DFT results

r2SCAN+D3(BJ) gives vanadium tin selenide (VSnSe4) (P2/m, No. 10) a mean atomic volume of 23.3 Å3/atom. PET-MAD-S 1.6 (machine-learned potential) gives Cu2PBr (R3m, No. 160) (remark: without LO-TO splitting) a highest optical phonon frequency at Γ of 374 1/cm. PBE gives Fe2Pt3Ni (P2/m) a magnetic moment of 1.30 μB per atom. PBE+D3(BJ) predicts that a sheet of vanadium(III) oxychloride (Pmmn, No. 59) (2-layer) has a nearest-neighbor distance averaged over all atoms of 2.081 Å, a thickness excluding van der Waals radii of 13.06 Å and an average interlayer spacing of 7.863 Å. PBE predicts that LaB5P (P4mm, No. 99) has a unit-cell parameter a of 4.203 Å, a lattice parameter c of 4.819 Å, a crystallographic density D_x of 4.368 g/cm3, a nearest-neighbor distance averaged over all atoms of 1.884 Å and a shortest interatomic distance of 1.651 Å. SevenNet-0 (machine-learned potential) predicts that the (11-20) surface of AlB2P2Sb (P3m1) (7.2 Å film) has an E_surf of 0.49 J/m2. PET-OMat-S (machine-learned potential) predicts that CoRu3 (Pm-3m) has a heat of formation of 0.17 eV/atom. PBE+D3(BJ) predicts that a sheet of WSSe (P-3m1, No. 164) (2-layer) has an energy of cleavage of 0.59 J/m2.